SnNi₄Sr₂As₃ (space group P4̄m2) was studied in r²SCAN, where its mean Bader basin volume (Sr) equals 17.3 Å³, its mean Bader basin volume (Ni) equals 14.7 Å³, its mean Bader basin volume (Sn) equals 21.0 Å³ and its mean Bader basin volume (As) equals 21.7 Å³. MgSc₂C (space group P6₃/mmc) was studied in r²SCAN, where its mean Bader basin volume (Sc) equals 13.0 Å³, its mean Bader basin volume (Mg) equals 33.0 Å³ and its mean Bader basin volume (C) equals 18.5 Å³.